Computed values

chlorine trifluoride oxide (Cm) was studied in derived from diffusion Monte Carlo on cohesion (with LDA's fixed nodes, against r2SCAN+rVV10), where its DMC lowering of the cohesive energy equals 0.38 eV atom⁻¹.
Within r2SCAN+U, Fe2Sr7O10 (R-3m) is found to have a calculated smallest valence-to-conduction band separation at the same k-point of 1.63 eV.
strontium digermanide (I4_1/amd) (temperature: 800) was studied in PET-MAD, by classical dynamics at 300 K, where its coefficient of linear thermal expansion (CLTE) at 300 K from MD simulations using a universal machine-learning potential equals 18.4 ppm/K.
Within r²SCAN, CrH5N2 (C2/c) is found to have a ρ of 2.08 g/cm^3, a decomposition energy ΔE_d (compound minus competing phases) of 15 meV per atom and a cohesive energy (E_coh) of 3.46 eV atom⁻¹.